O at the Σ11 (113)[1-10] symmetric tilt grain boundary in fcc Rh, interstitial occupancy, solute areal density of 8.35×10¹⁴ cm⁻²; LAK + Landauer transport (remark: the same calculation in r2SCAN missed its lab check on pure metals' clean boundaries); ΔRA relative to the clean boundary: 0.306 fΩ m²; ASR (area-specific resistance): 0.492 fΩ m²; R̄: 53.9 %; conductance per area from the Landauer formula: 1.097 ×10¹⁵ S/m²
NH overlayer on RhAl(110) with both Al and Rh exposed, supercell area of 1.01 nm²; r²SCAN+rVV10//rev-vdW-DF2 (remark: not checked against measurements); E_f per adsorbate at 1.0 nm⁻² (average, referenced to NH3(g) and H2(g)): -0.29 eV; E_f per adsorbate at 4.0 nm⁻² (average, referenced to NH3(g) and H2(g)): -0.28 eV; E_f per adsorbate at 5.9 nm⁻² (average, referenced to NH3(g) and H2(g)): -0.26 eV; E_f per adsorbate at 7.9 nm⁻² (average, referenced to NH3(g) and H2(g)): -0.16 eV
alpha-Al2O3 in R-3c, interstitial Rh, net spin 1 μB at charge 0 and 0 μB at charge -1; HISS (remark: one vibration describes it poorly; such values missed their lab check); Huang–Rhys factor in charge state 0, starting from the geometry of charge state -1: 83; ħΩ (charge 0, 0/-1 configuration coordinate): 23 meV; Huang–Rhys factor in charge state -1, starting from the geometry of charge state 0: 58; ħΩ (charge -1, 0/-1 configuration coordinate): 29 meV; emission bandwidth at 0 K for electron capture by a center of charge 0: 0.50 eV; luminescence band width at 0 K for capture of a hole by the defect with charge -1: 0.56 eV
hexagonal gallium mononitride, Si-Cd pair (Si_Ga–Cd_Ga), total magnetic moment 1 μB for q = +1 and 0 μB for q = 0; DD-r²SCAN (remark: such values missed their lab check); ħΩ (charge +1, +1/0 configuration coordinate): 31 meV; relaxation energy in charge state 0, from the equilibrium geometry of charge state +1: 0.53 eV; Huang–Rhys factor in charge state 0, starting from the geometry of charge state +1: 12; ħΩ (charge 0, +1/0 configuration coordinate): 37 meV; emission bandwidth at 0 K for electron capture by a center of charge +1: 0.40 eV
fluorosilicate glass (SiOF) with 7% F (modelled as Si36F8O68), one He atom, at one cell's lowest site, centred 3.01 Å from the nearest atom of the undisturbed glass, closest contact He to F 3.01 Å, at rest; r²SCAN+rVV10 (remark: the glass is a bond-switching model); Bader charge on He: 0.00 e; displacement of the most displaced atom of the amorphous host: 0.01 Å; deformation energy of the glass: 0.00 eV
CF3CHO* dissociation to CF3CO* + H* at the (0001) surface of ruthenium; rev-vdW-DF2 (remark: this method missed its lab check); transition-state energy relative to the adsorbed reactant: 0.24 eV; apparent activation barrier, referenced to the gas-phase reactant: -1.35 eV
third intermediate in the aqueous cleavage of the Ge-O bond of Ge(OH)3-OSiH3 (a cluster model of SiGe's oxide) by NH3, 3 further explicit waters, etchant at 1 mol/L, associative path; at this point: adduct; ωB97M-V/SMD//B3LYP-D4; Wiberg index of the scissile Ge–O bond to the leaving group: 0.28; charge of the central Ge in Knizia's intrinsic atomic orbital scheme: 1.67 e; IAO charge q(O) of the leaving atom: -0.84 e; Ge-N Wiberg bond order (new bond): 0.45
CH4 adsorbed on Ge(100)-(2×1), with one Cl on each dimer atom, coverage 0.78 per nm², intact; r²SCAN+rVV10; surface deformation energy: 0.00 eV; deformation energy of the adsorbate: 0.00 eV; interaction energy of the deformed adsorbate and surface: -0.11 eV; nonlocal vdW term of the adsorption energy: -0.08 eV; ΔZPE of adsorption: 0.02 eV; top harmonic vibrational wavenumber of the adsorbate: 3153 cm⁻¹
H interstitial in amorphous In-Ga-Zn-O (In:Ga:Zn = 1:1:2); HSE06 (relaxed in HSE06) (remark: a learned potential made the glass; not checked against measurements); site-to-site standard deviation of the minimum single-hop proton migration barrier to another O, q = +1: 0.24 eV
bridged organosilica glass (SiCOH) with 25% CH2 and 75% O bridges (simulated as Si32C16O48H32), one Xe atom, one cell's bottleneck, ring composition 10 Si, 3 C, 7 O, center 1.27 Å from the nearest unperturbed host atom, shortest guest–host distance 2.57 Å (Xe–H); r²SCAN+rVV10 (remark: the glass is a bond-switching model); length of the jump through the saddle point: 6.4 Å; maximum net host-atom displacement Δr_max for the jump: 0.9 Å; barrier height of that single hop above the higher of its two minima, at coarser numerical settings: 0.90 eV; barrier height of that single hop above the lower of its two minima, at coarser numerical settings: 2.29 eV
gas-phase dissociative ionization e⁻ + ZrCp2Cl2 → ZrCp2Cl + Cl⁺ + 2 e⁻; ωB97M-V//ωB97X-D3(BJ) (remark: not checked against measurements); thermochemical threshold at 0 K: 17.35 eV
amorphous InGaZnO4, Ga atom (bonded to 4 O; 3.90 Å from the defect) at interstitial H (charge -1; as H on metal; nearest metals Ga at 1.6 Å, Zn at 2.0 Å, Ga at 2.8 Å, In at 3.0 Å and Ga at 3.3 Å); r2SCAN (remark: not checked against measurements; a learned potential made the glass; usually not the lowest form at this charge; includes a lasting rearrangement of the glass; without the cell's charged background, about 0.2 eV higher per unit of positive charge; with the core hole its sign may differ); ΔE_B(Ga 1s, initial state) with respect to the pristine-film Ga average: 0.04 eV; initial-state chemical shift of the Ga 1s XPS binding energy from the same atom's defect-free value: 0.07 eV
dissociation step *CHCHCHCC → *CHCHCH + *C2 on the (111) facet of NiSi terminated by both Ni and Si; rev-vdW-DF2 (remark: not checked against measurements); Δ_rE for separately adsorbed species: -0.01 eV
the reaction CH2CH(CH)O* + O* → CH2CH(C)O* + OH* on Mo(321); harmonic transition-state theory on RPBE//rev-vdW-DF2; log₁₀(k_1/s⁻¹), forward step, per site with θ = 1 for each adsorbed reactant, T = 200 °C: 0.4; log₁₀(k_1/s⁻¹), forward step, per site with θ = 1 for each adsorbed reactant, T = 300 °C: 2.7; log₁₀(k_1/s⁻¹), forward step, per site with θ = 1 for each adsorbed reactant, T = 400 °C: 4.3; log₁₀(k_−1/s⁻¹), reverse step, per site with θ = 1 for each reacting adsorbate, T = 300 °C: -0.5
alpha-Si3N4 in P31c, Pb on Si's site, on the 6c site with 4 N neighbours at a mean 1.74 Å; r²SCAN with HSE06 band edges; upper limit of the stable charge-state range: 0.00 e; lowest stable defect charge state: -2 e
the gas-phase reaction SnF2(OH)2 → SnF2(OH) + OH; a collision-limit estimate on r²SCAN-D4//PBE0-D3(BJ) (remark: not checked against measurements); upper bound on log10(k∞/s⁻¹) at 200 °C: -19.8; upper bound on log10(k∞/s⁻¹) at 300 °C: -13.2; upper bound on log10(k∞/s⁻¹) at 400 °C: -8.6